Calculated properties

single W atom on freestanding 1H-MoSe$_2$ monolayer with two adjacent Se column vacancies (four Se atoms missing) by rev-vdW-DF2 on r2SCAN+rVV10 geometries (remark: not checked against measurements; leaving the opening costs more; a lower state that displaces an atom of the sheet isn't counted) -> ΔE‡ for passage through the sheet from the most stable site 1.01 eV
one chromium atom on free-standing monolayer 1H-MoTe$_2$ with one molybdenum vacancy by r2SCAN+rVV10 (remark: not checked against measurements; leaving the opening costs more) -> ΔE‡ for passage through the sheet from the most stable site 4.47 eV